Task: estimate the LDA (VWN) result for PbTaNO2 [P4/mmm].
Answer: hole mass (harmonic mean over directions) 0.312 m_e

Task: estimate the optB86b-vdW result for C20H28Br2O4 [P2_1/c] (at 2 GPa).
Answer: hole mass (harmonic mean over directions) 3.436 m_e

Q: What does rVV10 give for C6H4BrNO [P2_1] (at 8 GPa)?
A: The hole mass (harmonic mean over directions) is 2.074 m_e.

Q: What does TASK give for InGaAl8As4P6 [Pm]?
A: The hole mass (harmonic mean over directions) is 0.345 m_e.

Task: estimate the WC result for LaSH [P-6m2].
Answer: hole mass (harmonic mean over directions) 0.409 m_e, shear modulus (Hill average) 54.61 GPa, Young's modulus (Hill average) 135.6 GPa, elastic constant C11 172.3 GPa and elastic constant C12 62.12 GPa

Q: What does PBEsol give for Sr3V2O8 [C2/m] (on the lattice of Ca3V2O8) (remark: doubtful: two programs disagree under PBEsol)?
A: The hole mass (harmonic mean over directions) is 2.249 m_e.

Task: estimate the GLLB-SC result for AsCl3 [P2_1/c] (at 8 GPa) (remark: doubtful).
Answer: hole mass (harmonic mean over directions) 2.291 m_e

Task: estimate the rVV10 result for Sn4H8N2S2 [C2/c].
Answer: hole mass (harmonic mean over directions) 2.110 m_e

Task: estimate the r²SCAN result for Cd2Zn4SSe5 [Cm].
Answer: hole mass (harmonic mean over directions) 0.308 m_e

Task: estimate the TASK result for Ca3ScNP2 [Immm].
Answer: hole mass (harmonic mean over directions) 0.324 m_e

Q: What does TASK give for BaMg2P2O8 [P-3] (-2% biaxial strain in the (0001) plane) (remark: doubtful)?
A: The hole mass (harmonic mean over directions) is 5.454 m_e.

Q: What does LDA give for Mg2SnO4 [C2/m]?
A: The hole mass (harmonic mean over directions) is 2.540 m_e.